Computed values

When a surface Ru atom (bonded to 6 Al and 4 Ru, and to F of the adsorbate; level with the adsorbate-free surface's top heavy atom) beside intact adsorbed WF6 on bare (110) face of RuAl (surface coverage 1.00 nm⁻²) is calculated with RPBE ΔSCF on r²SCAN+rVV10 geometries (remark: its lab check passed, but had no case like this; partly dissociated, with a bond stretched by over 18%; at best metastable, as a reacted form is lower), the ΔBE(Ru 3d5/2) vs. the substrate peak is -0.04 eV.